Calculated properties

HSE06+D3(BJ) gives a neutral Cu interstitial in BiIn2SbTe6 (space group Cm) (30-atom cell) a computed highest occupied to lowest unoccupied eigenvalue gap of 0.000 eV.

N12 predicts that the neutral point defect V_{Si} (site 5 of 5) in Sn₂Si₅CGe₆ (space group P1) (28-atom cell) has a computed highest occupied to lowest unoccupied eigenvalue gap of 0.000 eV.

HSE06 gives a neutral Sn vacancy in Al2SnTe (space group I-42d) (32-atom cell) a computed highest occupied to lowest unoccupied eigenvalue gap of 0.000 eV.

HSE06 gives a neutral V-on-Ag antisite in AgVF6 (space group P42/mcm) (32-atom cell) a computed highest occupied to lowest unoccupied eigenvalue gap of 1.914 eV and a total magnetization of the cell of 4 Bohr magnetons.

SG4 gives the point defect In_{Hg} (site 3 of 3) in Hg₃SSe₂ (space group Cc) (1 in 18) a computed highest occupied to lowest unoccupied eigenvalue gap of 0.000 eV.

HSE06 predicts that a neutral Ru vacancy in RuFeP4 (space group P2/m) (24-atom cell) has a computed highest occupied to lowest unoccupied eigenvalue gap of 0.000 eV.

DD-PBE0 gives a neutral Ga-on-P antisite (next to 1 B) in GaAl2BP4 (space group P3m1) (32-atom cell) a computed highest occupied to lowest unoccupied eigenvalue gap of 0.000 eV.

r²SCAN gives the point defect Ga_{Si} (site 4 of 4) in Sn₄Si₄CGe₇ (space group P1) (1 in 8) a computed highest occupied to lowest unoccupied eigenvalue gap of 0.000 eV.

PBEsol predicts that a neutral Sb vacancy (site 2 of 2) in Al4PAsSb2 (space group P3m1) (32-atom cell) has a computed highest occupied to lowest unoccupied eigenvalue gap of 0.000 eV.

LDA gives the point defect Ge_{N} in Al₃NP₂ (space group Imm2) (1 in 9) a computed highest occupied to lowest unoccupied eigenvalue gap of 0.000 eV.

r²SCAN+D3(BJ) gives As substituting for Se (site 4 of 5) in Hf2Zr2S3Se5 (space group P1) (1 in 10) a computed highest occupied to lowest unoccupied eigenvalue gap of 0.000 eV.

SOGGA11 gives the point defect Ge_{Ga} (site 3 of 5) in InGa₅As₄Sb₂ (space group Pmm2) (1 in 10) a computed highest occupied to lowest unoccupied eigenvalue gap of 0.000 eV.